r2SCAN ΔSCF on r2SCAN+rVV10 geometries run on bare β-Si3N4 (0001) surface, C atom (bonded to 3 H and C; one of 4 alike) of intact adsorbed Hf(NEtMe)4, 0.67 nm⁻² coverage (remark: not checked against measurements; the surface is metastable, as it has a lower form; partly dissociated, with a bond stretched by over 18%) finished: shift in C 1s binding energy from that of C bonded to 3 H and another C in tetrakis(ethylmethylamino)hafnium vapour = 0.34 eV, initial-state effect on the C 1s BE shift relative to the C atom bonded to 3 H and C in Hf(NEtMe)4 vapor = 1.31 eV, ΔE_FS for C 1s relative to C bonded to 3 H and C in gaseous Hf(NEtMe)4 = -0.97 eV